Calculated properties

Formula & Space group & Case & Method & Energy relative to the P$\bar{1}$ ordering with 46% unlike pairs [meV per atom] \\
\hline
AgAu$_{3}$O$_{4}$ & P$\bar{1}$ & P$\bar{1}$ chemical order, 43% hetero-pairs & SevenNet-0 (machine-learned potential) & 11.06 \\